BLYP+D3(BJ) run on orthorhombic CN (Pnnm) finished: theoretical band gap = 4.04 eV
BEEF-vdW run on tetragonal Zr2Ge (P4/nmm), (100) slab, 9.8 Å slab finished: surface energy = 1.82 J/m²
r2SCAN run on monoclinic In3Ga3P2Sb4 (Cm), aluminum-for-indium substitution (site 3 of 3), site fraction 1/9 finished: substitution energy = -0.44 eV
LDA run on AcOBr (P4/nmm), (101) surface, 11.1 Å film finished: ionization energy = 4.59 eV